Calculated properties

We ran r²SCAN+SOC on p-type conduction in orthorhombic Ca<sub>3</sub>OSi (space group No. 74) (remark: The undoped crystal's own electrons and holes change the coefficient by 10 μV/K or more up to 10¹⁸ per cm³ at 600 K and up to 10¹⁹ at 900 K, and the second set's often at heavier doping and lower temperature too. Those values hang on the gap, and on giving electrons and holes the same relaxation time. r2SCAN usually makes a gap too narrow. HSE06 gives these bands a gap of 0.58 eV) and found that its maximum power factor divided by relaxation time at 300 K is 8.0 ×10¹⁰ W/(m K² s), its maximum power factor divided by relaxation time at 600 K is 22 ×10¹⁰ W/(m K² s) and its maximum power factor divided by relaxation time at 900 K is 39 ×10¹⁰ W/(m K² s).
We ran r2SCAN meta-GGA on tetragonal In<sub>3</sub>Lu<sub>5</sub>O (space group No. 140) and found that its relative increase in electrical resistivity with temperature at 300 K is 0.36 % per K, its ρ(77 K) is 10 micro-ohm cm, its lowest 8 nm nanowire resistivity among the three axes at 300 K is 90 micro-ohm cm, its current-weighted average electron MFP ⟨ℓ⟩ at 300 K is 15 nm, its Drude relaxation time at 300 K is 33 fs and its electronic contribution to the thermal conductivity at 300 K (Wiedemann–Franz law) is 13 W/mK.
When YAl2Si2 (space group P-3m1) is calculated with r2SCAN meta-GGA, the rms displacement of Y along c at 298 K is 0.075 Å, the rms displacement of Y perpendicular to c at 298 K is 0.083 Å, the rms displacement of Al along c at 298 K is 0.087 Å, the rms displacement of Al perpendicular to c at 298 K is 0.089 Å, the rms displacement of Si along c at 298 K is 0.082 Å and the rms displacement of Si perpendicular to c at 298 K is 0.080 Å.
We ran HSE06+SOC on p-type conduction in cubic H<sub>6</sub>Mg<sub>2</sub>Os (space group No. 225) (remark: The holes are so heavy that they may hop rather than move in bands, which the calculation assumes) and found that its 900 K Seebeck coefficient when doped to 1e+18 carriers per cubic centimeter is 896 uV/K, its 900 K Seebeck coefficient when doped to 1e+19 carriers per cubic centimeter is 697 uV/K, its 900 K Seebeck coefficient when doped to 1e+20 carriers per cubic centimeter is 499 uV/K and its 900 K Seebeck coefficient when doped to 1e+21 carriers per cubic centimeter is 300 uV/K.
We ran r2SCAN meta-GGA on orthorhombic B<sub>6</sub>Ti<sub>5</sub> (space group No. 65) and found that its average on-site force constant of Ti is 255 N/m and its average on-site force constant of B is 242 N/m.
We ran r2SCAN meta-GGA on Ba2Zr7O16 (space group R-3) (at 300 K) and found that its frequency at which the normalised accumulated lattice thermal conductivity reaches 50% is 62 cm⁻¹ and its frequency at which the normalised accumulated lattice thermal conductivity reaches 90% is 162 cm⁻¹.
We ran r²SCAN+U and HSE06 on tetragonal Ca<sub>3</sub>Mn<sub>2</sub>O<sub>6</sub> (space group No. 139) and found that its maximum polar-mode LO frequency ω<sub>LO</sub> is 822 cm⁻¹.
When monoclinic Ca<sub>2</sub>CoO<sub>6</sub>W (space group No. 14) is calculated with r²SCAN+U, the enthalpy of formation is -2.63 eV/atom.